Calculated properties

HgGeTe5 (space group I-4) was studied in r²SCAN with spin-orbit coupling, where its Eg (r2SCAN+SOC) equals 0.45 eV.
Within r²SCAN with spin-orbit coupling, AgSiF5 (space group I-4) is found to have an Eg (r2SCAN+SOC) of 3.30 eV.
defect chalcopyrite ZnGa2Te4 (space group I-4) was studied in r²SCAN with spin-orbit coupling, where its Eg (r2SCAN+SOC) equals 1.21 eV. Experimentally, it has a band gap of 1.35 eV (defect chalcopyrite, 298 K, structure uncertain).
TlK₃F₄ (space group R3m) was studied in r²SCAN with spin-orbit coupling, where its Eg (r2SCAN+SOC) equals 3.64 eV.